Calculated properties

Compound & Space group & Functional & Result \\
\hline
orthorhombic Pb2OFI & Cmme, No. 67 & DFT-PBEsol & volume 23.1 Å³ per atom \\
orthorhombic ScIn2AlN4 & Amm2, No. 38 & DFT (r2SCAN) & longest distance from Sc to its first shell of neighbours 2.109 Å \\
Li2HgGeS2Te2 & C2 & DFT-PBEsol & elastic Debye temperature 190.3 K \\
AlCoB & P4/nmm & DFT-PBEsol & resistivity times mean free path, ρλ (in the basal plane) 10.04 10⁻¹⁶ Ω m²; resistivity times mean free path, ρλ (along c) 10.98 10⁻¹⁶ Ω m²; Poisson's ratio (Hill average) 0.246; longitudinal speed of sound in a polycrystal 8.309 km/s; transverse speed of sound in a polycrystal 4.824 km/s; elastic Debye temperature 737.1 K \\